Simulation summary

Crystal  Case  Method  Remark  Result
ZrO2 in the polar orthorhombic Pca2_1 structure doped with Sn at 6.25% of cation sites and containing uncompensated O vacancies at 1.56% of O sites  0 GPa, Zr30Sn2O63 quasirandom supercell, single configuration  r²SCAN+rVV10  -  Sn effective coordination number 5.8; average length of bonds to Sn 2.197 Å; Zr effective coordination number 6.6; average length of bonds to Zr 2.143 Å; O effective coordination number 3.4; average length of bonds to O 2.143 Å
W–(CH3)3CN bond cleavage in adsorbed W((CH3)3CN) on W(110), with both fragments staying adsorbed  -  harmonic transition-state theory on RPBE//rev-vdW-DF2  a bond is so stretched that an adsorbate may be little more than its pieces; a ligand is bound by another atom than usual; the saddle has no imaginary mode on a rigid slab; the path may not begin at the reactant's pose  log₁₀ of the forward rate constant kf (s⁻¹) at 200 °C 3.8; log₁₀ of the forward rate constant kf (s⁻¹) at 300 °C 5.3; log₁₀ of the forward rate constant kf (s⁻¹) at 400 °C 6.3